Simulation summary

## S at the Σ13 symmetric tilt grain boundary of fcc Cu with boundary plane (510) and tilt axis [001], Cu-site substitution at the site of greatest compression, GB area per solute 0.98 nm²
r²SCAN results
remark: this method missed its lab check
E_seg vs. substitutional solute in bulk Cu (E_seg < 0: segregation favored): -0.65 eV